Simulation summary

According to GGA-PBE, BaCaSn2O6 [Fm-3m] (remark: doubtful: the cell and its end members may not have kept one structure) has an energy of mixing ΔE_mix (reference states: BaSnO3 and CaSnO3, both in space group Pm-3m) of 9.127 meV per atom.